Computed values

α-Al<sub>2</sub>O<sub>3</sub>, defect pair of an O-site vacancy and Mg at the Al position, in its lowest form at each charge | DFT-r2SCAN (remark: the supercell may bias an open shell's anisotropy; not checked against measurements) | lowest principal elastic dipole moment at charge 0 (positive sign: defect expands the lattice): 3.5 eV | P<sub>2</sub> (q = 0), elastic dipole tensor eigenvalue with P<sub>1</sub> ≤ P<sub>2</sub> ≤ P<sub>3</sub> (positive for expansion): 4.8 eV | P<sub>1</sub> in the 0 charge state (elastic dipole principal values ordered P<sub>1</sub> ≥ P<sub>2</sub> ≥ P<sub>3</sub>, positive for dilatation of the crystal): 8.0 eV